Computed values

A sheet of Pt2S2SeTe (space group P3m1) (3 layers) was studied in PBE, where its mean density of states in a window of roughly ±0.2 eV centred on E<sub>F</sub> equals 0.176 states/eV per atom.
The (110) surface of fluorite-type AuGa<sub>2</sub> (6.6 Å slab) was studied in PBE (remark: doubtful), where its mean density of states in a window of roughly ±0.2 eV centred on E<sub>F</sub> equals 0.379 states/eV per atom.